Computed values

compound & symmetry & theory & remark & formation energy from the elements [eV per atom] \\
\hline
InGaN2 & I-42d & vdW-DF-C09 & doubtful: it includes the strain energy of another functional's geometry & -0.45 \\
LaAgSb2 & P4/nmm & PET-OMAD-S (machine-learned potential) & - & -0.74 \\
Ag$_{2}$In$_{3}$ & P-3m1, No. 164 & PBE & doubtful: it includes the strain energy of another functional's geometry & 0.02 \\
In2AlP2Sb & I-4m2 & LDA & - & -0.24 \\
AuLuSn & P6$_{3}$mc, No. 186 & SevenNet-0 (machine-learned potential) & - & -0.77 \\
HfMoN2 & P-6m2 & PBEsol & - & -1.07 \\
Nb$_{2}$Ta & I4/mmm, No. 139 & PBE & - & -0.01 \\
AgMo$_{3}$ & P4/mmm, No. 123 & PET-OMat-S (machine-learned potential) & - & 0.43 \\